{"formula": "pyrochlore V2Lu2O7", "case": "ε_[110] = +2.4%, uniaxial", "experiment": "unstrained V2Lu2O7 (pyrochlore, Fd-3m): saturation moment per atom 0.169 μB (4.2 K)", "xc": "r2SCAN+D3(BJ)", "magnetic moment [μB/atom]": 0.18}
{"formula": "K2AuCoO4", "sg": "Pm", "xc": "HLE17", "magnetic moment [μB/atom]": 0.00}
{"formula": "Rh2Ni", "sg": "Immm", "case": "lattice fixed to that of IrRh2", "xc": "LDA", "magnetic moment [μB/atom]": 0.00}
{"formula": "CoLaSi", "sg": "P4/nmm", "xc": "PBEsol", "magnetic moment [μB/atom]": 0.10}